Computed values

tetragonal Ba₂SnO₄(001)/6H SiC(101̄0) stack
functional: r2SCAN+rVV10
work per unit area to separate the interface into two free surfaces: 1.10 J/m2
d_min (film–substrate): 1.64 Å
interface dipole Δ: -3.45 eV

TiNbTe₄ bilayer
functional: r2SCAN+rVV10
remark: this method failed a lab check: work of separation
energy per unit area required to separate the layers: 0.367 J/m2

CsCl-type HoHg(110)/cubic ZnS(110) stack
functional: r2SCAN+rVV10
remark: this method failed a lab check: work of separation
work per unit area to separate the interface into two free surfaces: 1.83 J/m2

kesterite Cu₂ZnGeTe₄(001)/cubic CrN(100) stack
functional: r2SCAN+rVV10
work per unit area to separate the interface into two free surfaces: 1.18 J/m2
d_min (film–substrate): 1.98 Å
interface dipole Δ: 1.18 eV

Cu(001) coating on RuSi(110) (caesium chloride type)
functional: r2SCAN+rVV10
reversible work per unit area to separate the interface into two free surfaces: 3.14 J/m2
adhesion work (no more than twice the surface energy of the metal): 3.14 J/m2
equilibrium contact angle: 56 deg
interlayer distance at the interface: 2.06 Å

Bi₂Se₂S bilayer
functional: r2SCAN+rVV10
remark: this method failed a lab check: work of separation
energy per unit area required to separate the layers: 0.287 J/m2

cubic YB₁₂(100)/tetragonal CuBSe₂(101) stack
functional: r2SCAN+rVV10
remark: this method failed a lab check: work of separation
work per unit area to separate the interface into two free surfaces: 1.75 J/m2

Ir(111) coating on Pt₂Si(112) (ThH2 type)
functional: r2SCAN+rVV10
reversible work per unit area to separate the interface into two free surfaces: 3.59 J/m2
adhesion work (no more than twice the surface energy of the metal): 3.59 J/m2
equilibrium contact angle: 76 deg
interlayer distance at the interface: 2.11 Å

P4/mmm NbIr(101) on P3121 AlAsO4(01-12)
functional: r2SCAN+rVV10
remark: this method failed a lab check: work of separation
work per unit area to separate the interface into two free surfaces: 2.41 J/m2

hexagonal YB₂(112̄0)/cubic PbS(100) stack
functional: r2SCAN+rVV10
remark: this method failed a lab check: work of separation
work per unit area to separate the interface into two free surfaces: 1.75 J/m2

In(101) coating on RuO₂(100) (rutile type)
functional: r2SCAN+rVV10
remark: this method failed its lab check
reversible work per unit area to separate the interface into two free surfaces: 1.73 J/m2
adhesion work (no more than twice the surface energy of the metal): 1.03 J/m2
equilibrium contact angle: 0 deg

rhombohedral Y₂C(101̄4)/TaN(101̄1) (P6̄2m) stack
functional: r2SCAN+rVV10
work per unit area to separate the interface into two free surfaces: 2.33 J/m2
d_min (film–substrate): 2.15 Å
junction contact potential: -1.21 eV

orthorhombic IrSi(010)/rock-salt KH(110) stack
functional: r2SCAN+rVV10
remark: this method failed a lab check: work of separation
work per unit area to separate the interface into two free surfaces: 1.37 J/m2

tetragonal LaOCl(001)/defect chalcopyrite ZnAl₂Te₄(100) stack
functional: r2SCAN+rVV10
work per unit area to separate the interface into two free surfaces: 0.19 J/m2
d_min (film–substrate): 3.66 Å
interface dipole Δ: 0.53 eV

Ti(0001) coating on NiSi(210) (MnP type)
functional: r2SCAN+rVV10
remark: this method failed its lab check
reversible work per unit area to separate the interface into two free surfaces: 4.16 J/m2
adhesion work (no more than twice the surface energy of the metal): 4.16 J/m2
equilibrium contact angle: 43 deg

orthorhombic Bi₂SiO₅(100)/cubic Cu₃NbSe₄(110) stack
functional: r2SCAN+rVV10
work per unit area to separate the interface into two free surfaces: 0.85 J/m2
d_min (film–substrate): 1.86 Å
interface dipole Δ: -0.12 eV